[SevenNet-l3i5 (machine-learned potential)] CsScTe2 (cesium scandium telluride) in R-3m: elastic constant C44 = 13.97 GPa, Poisson's ratio (Hill average) = 0.309, longitudinal speed of sound in a polycrystal = 3.031 km/s, transverse speed of sound in a polycrystal = 1.594 km/s, elastic Debye temperature = 159.1 K
[PET-OMat-S (machine-learned potential)] KAsO3 in R-3: elastic constant C44 = 29.72 GPa, Poisson's ratio (Hill average) = 0.249, longitudinal speed of sound in a polycrystal = 5.757 km/s, transverse speed of sound in a polycrystal = 3.330 km/s, elastic Debye temperature = 458.2 K
[GFN1-xTB (tight binding)] As4Ga5N in I-4m2: elastic constant C44 = 36.43 GPa, Poisson's ratio (Hill average) = 0.286, Vickers hardness (empirical estimate) = 4.691 GPa, longitudinal speed of sound in a polycrystal = 4.485 km/s, transverse speed of sound in a polycrystal = 2.456 km/s, elastic Debye temperature = 293.9 K
[PET-OMAD-S+D3(BJ) (machine-learned potential)] Na4HgSb2 (sodium mercury antimonide) in R-3m: elastic constant C44 = 4.06 GPa, Poisson's ratio (Hill average) = 0.303, longitudinal speed of sound in a polycrystal = 2.739 km/s, transverse speed of sound in a polycrystal = 1.457 km/s, elastic Debye temperature = 154.8 K
[PET-MAD-S 1.6 (machine-learned potential)] CaSnTe2 in R-3m: elastic constant C44 = 36.38 GPa, Poisson's ratio (Hill average) = 0.230, longitudinal speed of sound in a polycrystal = 3.731 km/s, transverse speed of sound in a polycrystal = 2.208 km/s, elastic Debye temperature = 227.7 K
[PET-OMAD-S (machine-learned potential)] Pt2Al3 in P-3m1: elastic constant C44 = 78.49 GPa, Poisson's ratio (Hill average) = 0.283, longitudinal speed of sound in a polycrystal = 5.075 km/s, transverse speed of sound in a polycrystal = 2.792 km/s, elastic Debye temperature = 368.7 K
[PET-OMAD-S (machine-learned potential)] intermetallic TiTa2Ru3 in P4/mmm: elastic constant C44 = 87.95 GPa, Poisson's ratio (Hill average) = 0.362, longitudinal speed of sound in a polycrystal = 5.062 km/s, transverse speed of sound in a polycrystal = 2.352 km/s, elastic Debye temperature = 319.8 K
[PET-OMat-S (machine-learned potential)] Mg5Se4Te in R3m: elastic constant C44 = 12.21 GPa, Poisson's ratio (Hill average) = 0.344, longitudinal speed of sound in a polycrystal = 4.292 km/s, transverse speed of sound in a polycrystal = 2.095 km/s, elastic Debye temperature = 229.7 K
[EAM (force field)] Au5Ni in P4/mmm: elastic constant C44 = 48.10 GPa, Poisson's ratio (Hill average) = 0.408, longitudinal speed of sound in a polycrystal = 3.349 km/s, transverse speed of sound in a polycrystal = 1.320 km/s, elastic Debye temperature = 176.8 K
[PET-MAD-S 1.6 (machine-learned potential)] hR24-tungsten triboride: elastic constant C44 = 244.6 GPa, Poisson's ratio (Hill average) = 0.186, longitudinal speed of sound in a polycrystal = 7.902 km/s, transverse speed of sound in a polycrystal = 4.907 km/s, elastic Debye temperature = 769.9 K
[MACE-MPA-0 (machine-learned potential)] AsHfPTa in P-6m2: elastic constant C44 = 130.1 GPa, Poisson's ratio (Hill average) = 0.269, longitudinal speed of sound in a polycrystal = 4.769 km/s, transverse speed of sound in a polycrystal = 2.680 km/s, elastic Debye temperature = 339.8 K
[SevenNet-0 (machine-learned potential)] Ba2CrO5SSb in I4mm: elastic constant C44 = 53.86 GPa, Poisson's ratio (Hill average) = 0.276, longitudinal speed of sound in a polycrystal = 5.646 km/s, transverse speed of sound in a polycrystal = 3.140 km/s, elastic Debye temperature = 419.3 K
[PET-OMAD-S (machine-learned potential)] Ir3PtSi4 in P4/mmm: elastic constant C44 = 19.26 GPa, Poisson's ratio (Hill average) = 0.425, longitudinal speed of sound in a polycrystal = 4.608 km/s, transverse speed of sound in a polycrystal = 1.666 km/s, elastic Debye temperature = 237.5 K
[MACE-MPA-0 (machine-learned potential)] intermetallic MoV4 in I4/m: elastic constant C44 = 22.75 GPa, Poisson's ratio (Hill average) = 0.404, longitudinal speed of sound in a polycrystal = 5.988 km/s, transverse speed of sound in a polycrystal = 2.401 km/s, elastic Debye temperature = 337.0 K
[EAM (force field)] intermetallic W2MoAl in P42/mmc: elastic constant C44 = 94.33 GPa, Poisson's ratio (Hill average) = 0.313, longitudinal speed of sound in a polycrystal = 5.903 km/s, transverse speed of sound in a polycrystal = 3.081 km/s, elastic Debye temperature = 401.7 K
[MACE-MPA-0 (machine-learned potential)] Ni4Ag4Ge (nickel silver germanide) in I4/mmm: elastic constant C44 = 55.63 GPa, Poisson's ratio (Hill average) = 0.351, longitudinal speed of sound in a polycrystal = 4.133 km/s, transverse speed of sound in a polycrystal = 1.980 km/s, elastic Debye temperature = 271.4 K
[PET-OMat-S (machine-learned potential)] YGa2Si2 in P-3m1: elastic constant C44 = 55.35 GPa, Poisson's ratio (Hill average) = 0.233, longitudinal speed of sound in a polycrystal = 4.985 km/s, transverse speed of sound in a polycrystal = 2.939 km/s, elastic Debye temperature = 354.4 K
[SevenNet-l3i5 (machine-learned potential)] FeZnSn2O6 (iron zinc tin oxide) in R3: elastic constant C44 = 14.83 GPa, Poisson's ratio (Hill average) = 0.401, longitudinal speed of sound in a polycrystal = 5.139 km/s, transverse speed of sound in a polycrystal = 2.089 km/s, elastic Debye temperature = 307.2 K
[PET-MAD-S 1.6 (machine-learned potential)] Ga5B3P8 in R3m: elastic constant C44 = 65.23 GPa, Poisson's ratio (Hill average) = 0.221, Vickers hardness (empirical estimate) = 10.62 GPa, longitudinal speed of sound in a polycrystal = 7.126 km/s, transverse speed of sound in a polycrystal = 4.264 km/s, elastic Debye temperature = 547.8 K
[PET-MAD-S 1.6 (machine-learned potential)] Mg4S2SeTe in R3m: elastic constant C44 = 16.60 GPa, Poisson's ratio (Hill average) = 0.326, longitudinal speed of sound in a polycrystal = 5.005 km/s, transverse speed of sound in a polycrystal = 2.542 km/s, elastic Debye temperature = 286.1 K
[SevenNet-l3i5 (machine-learned potential)] Ta2WReP4 in P-6m2: elastic constant C44 = 132.0 GPa, Poisson's ratio (Hill average) = 0.329, longitudinal speed of sound in a polycrystal = 5.549 km/s, transverse speed of sound in a polycrystal = 2.803 km/s, elastic Debye temperature = 377.0 K
[MACE-MPA-0 (machine-learned potential)] Ag5Sn in C2: elastic constant C44 = 18.45 GPa, Poisson's ratio (Hill average) = 0.366, longitudinal speed of sound in a polycrystal = 3.056 km/s, transverse speed of sound in a polycrystal = 1.407 km/s, elastic Debye temperature = 177.0 K
[PET-MAD-S 1.6 (machine-learned potential)] NbW2RuN4 in P3m1: elastic constant C44 = 133.7 GPa, Poisson's ratio (Hill average) = 0.305, longitudinal speed of sound in a polycrystal = 5.889 km/s, transverse speed of sound in a polycrystal = 3.120 km/s, elastic Debye temperature = 478.1 K
[SevenNet-l3i5 (machine-learned potential)] Al2As4In5Sb3 in R3m: elastic constant C44 = 15.98 GPa, Poisson's ratio (Hill average) = 0.325, Vickers hardness (empirical estimate) = 2.756 GPa, longitudinal speed of sound in a polycrystal = 3.752 km/s, transverse speed of sound in a polycrystal = 1.911 km/s, elastic Debye temperature = 203.7 K
[PET-OMAD-S (machine-learned potential)] Ga2O3 in R-3: elastic constant C44 = 57.25 GPa, Poisson's ratio (Hill average) = 0.292, longitudinal speed of sound in a polycrystal = 6.762 km/s, transverse speed of sound in a polycrystal = 3.666 km/s, elastic Debye temperature = 561.4 K [observed: Ga2O3 (C2/m): Debye temperature = 738 K; Ga2O3 (β, C2/m): Poisson's ratio = 0.295 (298 K, Voigt average of measured single-crystal stiffnesses)]
[MACE-MPA-0+D3(BJ) (machine-learned potential)] CdHgZn5O7 (cadmium mercury zinc oxide) in R3m: elastic constant C44 = 13.00 GPa, Poisson's ratio (Hill average) = 0.404, longitudinal speed of sound in a polycrystal = 4.699 km/s, transverse speed of sound in a polycrystal = 1.887 km/s, elastic Debye temperature = 267.6 K
[PET-MAD-S 1.6 (machine-learned potential)] ZrMo2N (zirconium molybdenum nitride) in P4/nmm: elastic constant C44 = 102.5 GPa, Poisson's ratio (Hill average) = 0.266, longitudinal speed of sound in a polycrystal = 6.578 km/s, transverse speed of sound in a polycrystal = 3.715 km/s, elastic Debye temperature = 509.3 K
[PET-OMat-S (machine-learned potential)] BaRhAl4Si2 in P4/mmm: elastic constant C44 = 60.87 GPa, Poisson's ratio (Hill average) = 0.243, longitudinal speed of sound in a polycrystal = 5.931 km/s, transverse speed of sound in a polycrystal = 3.455 km/s, elastic Debye temperature = 424.2 K
[PET-OMat-S (machine-learned potential)] TiNb2N (titanium niobium nitride) in P4/nmm: elastic constant C44 = 36.96 GPa, Poisson's ratio (Hill average) = 0.385, longitudinal speed of sound in a polycrystal = 5.961 km/s, transverse speed of sound in a polycrystal = 2.574 km/s, elastic Debye temperature = 356.4 K
[Stillinger-Weber (force field)] CdHg3ZnTe5 (cadmium mercury zinc telluride) in R3m: elastic constant C44 = 13.78 GPa, Poisson's ratio (Hill average) = 0.337, longitudinal speed of sound in a polycrystal = 3.039 km/s, transverse speed of sound in a polycrystal = 1.507 km/s, elastic Debye temperature = 157.7 K
[MACE-MPA-0 (machine-learned potential)] TiV4AlC2 (titanium vanadium aluminum carbide) in P-6m2: elastic constant C44 = 40.19 GPa, Poisson's ratio (Hill average) = 0.366, longitudinal speed of sound in a polycrystal = 7.488 km/s, transverse speed of sound in a polycrystal = 3.444 km/s, elastic Debye temperature = 499.1 K
[PET-OMat-S (machine-learned potential)] cesium tetrachlorozincate (Cs2ZnCl4) in I4/mmm: elastic constant C44 = 4.05 GPa, Poisson's ratio (Hill average) = 0.298, longitudinal speed of sound in a polycrystal = 2.580 km/s, transverse speed of sound in a polycrystal = 1.384 km/s, elastic Debye temperature = 144.0 K